Computed values

Within WC+SOC, hexagonal Zn₄Lu₃Si₂ [No. 189] is found to have a theoretical bandgap of 0.0 eV. Within DFT-HSE06, trigonal Hf₂S₃Te [No. 156] is found to have a theoretical bandgap of 0.0 eV. triclinic C₄H₈N₁₀O₈ [No. 2] ((010) biaxial strain, ε = -1.6%) was studied in r2SCAN+rVV10, where its theoretical bandgap equals 2.8 eV. Within DFT-HSE06, Ag2HgSiSe3Te [Cm] (+1.5% biaxial strain in the (010) plane, other dimensions held) is found to have a theoretical bandgap of 0.7 eV. orthorhombic Au₅CaSi₂ [No. 71] (+0.5% uniaxial strain parallel to [010]) was studied in r2SCAN+SOC, where its theoretical bandgap equals 0.0 eV. Within DFT-HSE06, tetragonal MoV₇ [No. 123] is found to have a theoretical bandgap of 0.0 eV. Within DFT-PBEsol, cubic Pt₂Si [No. 225] is found to have a theoretical bandgap of 0.0 eV. Within v2-sregTM, ZrMoSe2Te2 [P2/m] is found to have a theoretical bandgap of 0.0 eV. Within HSE12, orthorhombic Ni₅Pt₇ [No. 25] ((010) biaxial strain, ε = +2%) is found to have a theoretical bandgap of 0.0 eV. C12H10Cl2ZnN2O4 [P-1] was studied in DD-PBE0, where its theoretical bandgap equals 5.2 eV. Within optB88-vdW, tetragonal WCuSr₂O₆ [No. 87] ((100) biaxial strain, ε = -1.5%) is found to have a theoretical bandgap of 0.0 eV. Within DFT-HSE06, GeNi6Ga [P4/mmm] is found to have a theoretical bandgap of 0.0 eV.